Crystal; Symmetry; Case; Theory; Remark; Result
Co₄GaIn₂Ru; I4mm; -; BEEF-vdW; doubtful: it includes the strain energy of another functional's geometry; ΔH_f 0.16 eV per atom
AsHgP(11-20) surface; P3m1; 5.2 Å thin film; PBEsol; -; calculated lowest direct bandgap 0.878 eV
Pd₂Sc₃(101) surface; P4/mmm; 12.8 Å thin film; r2SCAN; -; WF 3.77 eV
AgCu2; I4/mmm; (110) surface, 9.6 Å film; vdW-DF-C09; -; WF 4.45 eV